First-principles data

According to r²SCAN + spin-orbit coupling + Boltzmann transport with a constant mean free path, yttrium lead carbide (Y3PbC) (Pm-3m) (structure optimized with r2SCAN) (remark: not checked against measurements) has a transverse ordinary magnetoresistance Δρ/ρ_0 (three-axis mean, B × mean free path = 100 T·nm) of 0.44 %, a transverse ordinary magnetoresistance Δρ/ρ_0 (three-axis mean, B × mean free path = 1000 T·nm) of 16 %, a longitudinal orbital magnetoresistance Δρ/ρ at Bℓ = 100 T nm, averaged over three axes of 0.062 % and a longitudinal orbital magnetoresistance Δρ/ρ at Bℓ = 1000 T nm, averaged over three axes of 1.5 %.